Simulation summary

r2SCAN+rVV10 run on Rb2BeMnS4 [Fddd] finished: average QTAIM atomic volume of Rb = 28.0 Å³, average QTAIM atomic volume of Be = 1.9 Å³, average QTAIM atomic volume of Mn = 11.1 Å³, average QTAIM atomic volume of S = 33.8 Å³
r2SCAN run on Ba2ThO4 [Pbam] finished: average QTAIM atomic volume of Ba = 24.6 Å³, average QTAIM atomic volume of Th = 19.0 Å³, average QTAIM atomic volume of O = 16.8 Å³
r2SCAN+rVV10 run on Ba3SnAs4 [Pnma] finished: average QTAIM atomic volume of Ba = 29.2 Å³, average QTAIM atomic volume of Sn = 23.8 Å³, average QTAIM atomic volume of As = 35.6 Å³
r2SCAN run on Cr3Ga4 [C2/m] finished: average QTAIM atomic volume of Cr = 12.9 Å³, average QTAIM atomic volume of Ga = 17.5 Å³
r2SCAN+rVV10 run on C10H12Nd2O14 [P-1] finished: average QTAIM atomic volume of Nd = 15.8 Å³, average QTAIM atomic volume of H = 4.4 Å³, average QTAIM atomic volume of C = 6.4 Å³, average QTAIM atomic volume of O = 15.6 Å³
r2SCAN run on full-Heusler Fe2TiSi finished: average QTAIM atomic volume of Fe = 12.0 Å³, average QTAIM atomic volume of Ti = 8.4 Å³, average QTAIM atomic volume of Si = 12.6 Å³
r2SCAN+U run on PbNpF6 [Fm-3m] finished: average QTAIM atomic volume of Pb = 22.8 Å³, average QTAIM atomic volume of Np = 17.1 Å³, average QTAIM atomic volume of F = 18.2 Å³
r2SCAN+rVV10 run on Tl2MgSnCl6 [P2_1/c] finished: average QTAIM atomic volume of Tl = 31.0 Å³, average QTAIM atomic volume of Mg = 5.5 Å³, average QTAIM atomic volume of Sn = 21.3 Å³, average QTAIM atomic volume of Cl = 30.7 Å³